surface reaction BH2N(C(CH3)(NCH3))(CH3)(ads) → Me-amd(ads) + BH2(ads) on Ir(111), Me-amd: N,N'-dimethylacetamidinate; RPBE//rev-vdW-DF2 (remark: only an estimate, as no saddle converged; further bonds break past the saddle); ETS relative to the gas-phase reactant: -0.27 eV
the reaction Ni(CO)4* → Ni(CO)3* + CO* on Si-terminated NiSi2(111); RPBE//rev-vdW-DF2; ETS relative to the gas-phase reactant: 1.18 eV
dissociation of adsorbed RuO3 into adsorbed RuO2 and O on C-precovered Ru(0001) (3.9 C atoms per nm²), surface cell area 1.02 nm²; r2SCAN+rVV10//rev-vdW-DF2 (remark: the same calculation in rev-vdW-DF2 missed its lab check on clean surfaces' barriers; the search may have missed a lower arrangement of the layer; any barrier to entering the layer is left out); ETS relative to the gas-phase reactant: -4.20 eV
reaction HCOOH* → HCO* + OH* on Mo(110) precovered with 1.7 PhEt per nm², 1.75 nm² cell, PhEt: ethylbenzene; rev-vdW-DF2 (remark: this method missed its lab check on clean surfaces' barriers; the search may have missed a lower arrangement of the layer; any barrier to entering the layer is left out); ETS relative to the gas-phase reactant: -1.32 eV
the reaction Rh(acac)(cod)* → Rh(cyclo[CH2CH2CHCHCH2CHCHCH])(acac)* + H* on Rh(111) precovered with 3.8 NH per nm², 1.57 nm² cell, acac: acetylacetonate, cod: 1,5-cyclooctadiene; rev-vdW-DF2 (remark: this method missed its lab check on clean surfaces' barriers; any barrier to entering the layer is left out); ETS relative to the gas-phase reactant: -1.03 eV
cleavage of chlorine from surface-bound SiH2Cl2, with SiH2Cl and Cl both staying adsorbed, on C54-TiSi2(111) terminated by silicon; RPBE//rev-vdW-DF2 (remark: only an estimate, as no saddle converged); ETS relative to the gas-phase reactant: 0.47 eV
NiSi(111) surface reaction SiI3N(C(CH3)(NCH(CH3)2))(CH(CH3)2) → iPr-amd + SiI3 (Ni/Si termination, all species adsorbed), iPr-amd: N,N'-diisopropylacetamidinate; RPBE//rev-vdW-DF2 (remark: only an estimate, as no saddle converged); ETS relative to the gas-phase reactant: 1.59 eV
reaction Cu(acac)2* → Cu(CH3C(O)CHC(CH2)O)(acac)* + H* on Al-terminated θ-CuAl2(001), acac: acetylacetonate; rev-vdW-DF2 (remark: this method missed its lab check; it probably has a faster way to split); ETS relative to the gas-phase reactant: -3.51 eV
reaction HCl* → Cl* + H* on Si-terminated CoSi2(111) precovered with 2.0 Co(Cp) per nm², surface cell area 1.49 nm²; RPBE//rev-vdW-DF2 (remark: the barrier may be too low, as DFT didn't follow the whole path; any barrier to entering the layer is left out); ETS relative to the gas-phase reactant: 0.01 eV
reaction Ru(tmm)(CO)3* → Ru(CH2C(CH)CH2)(CO)3* + H* on Al-terminated RuAl(100) precovered with 1.9 tmm per nm², 1.61 nm² cell, tmm: trimethylenemethane; optB88-vdW//rev-vdW-DF2 (remark: the same calculation in rev-vdW-DF2 missed its lab check on clean surfaces' barriers; any barrier to entering the layer is left out); ETS relative to the gas-phase reactant: -0.53 eV
H atom transfer from adsorbed SiH3CH3 to the Si-terminated (112) surface of tetragonal MoSi2, leaving SiH2CH3*; RPBE//rev-vdW-DF2; ETS relative to the gas-phase reactant: 0.65 eV
SiClI3* → SiClI2* + I* on Si-terminated TiSi(210) (b < c < a); r2SCAN+rVV10//rev-vdW-DF2 (remark: the same calculation in rev-vdW-DF2 missed its lab check; it probably has a faster way to split); ETS relative to the gas-phase reactant: -1.99 eV
N2O(ads) → NO(ads) + N(ads) on the Co(0001) surface; RPBE//rev-vdW-DF2; ETS relative to the gas-phase reactant: 0.66 eV
the reaction Ru(C6H6)(chd)* → Ru(C6H6)* + chd* on Ru/Si-terminated CsCl-type RuSi(110), chd: 1,3-cyclohexadiene; RPBE//rev-vdW-DF2 (remark: only an estimate, as no saddle converged); ETS relative to the gas-phase reactant: 3.63 eV
SiH3N(CH3)2* ⟶ SiH2N(CH3)2* + H* at the Si-terminated (011) facet of IrSi (lattice constants b < a < c); rev-vdW-DF2 (remark: this method missed its lab check; it probably has a faster way to split; the saddle is mainly another motion than the bond's breaking); ETS relative to the gas-phase reactant: -1.43 eV